DFT results

According to r²SCAN+rVV10, an isolated Pt adatom on Cu(111) under 1.5% biaxial tensile strain (remark: this method missed its lab check on metal adatoms) has an adatom adsorption energy, E_ads = E(slab+atom) − E(slab) − E(atom) of -4.757 eV.